HSE06 ΔSCF on r2SCAN geometries run on diamond-cubic Ge (Fd-3m), S on Ge's site next to a vacancy of Ge, at the measured lattice, charge -2, atom: Ge with 1 S at 2.41 Å and 3 Ge at 2.45 to 2.48 Å, 2.4 Å from the defect (remark: such values missed their lab check; one k-point can split like atoms by about 0.3 eV) finished: core-level Ge 2p binding-energy shift (relative to the perfect crystal) = 0.38 eV